DFT results

In the lab, SiO2 (α quartz, P3121) shows a formation enthalpy of -3.15 eV/atom (298.15 K). With DFT (LDA), we obtain for orthorhombic tridymite (silica) (C222_1) (remark: doubtful: it includes the strain energy of another functional's geometry) an E_f of -3.13 eV/atom.
As measured, CdCl2 (R-3m) has a formation enthalpy of -391.8 kJ/mol. With PBE+D3(BJ), we obtain for cadmium chloride (R-3m) an E_f of -1.18 eV/atom.
Calculations on MgZn3S3Se (Amm2) with DFT-PBEsol (remark: doubtful: it includes the strain energy of another functional's geometry) yield an E_f of -0.91 eV/atom.
Calculations on Sn3PbSe3S (P4/mmm) with DFT-PBEsol yield an E_f of -0.46 eV/atom.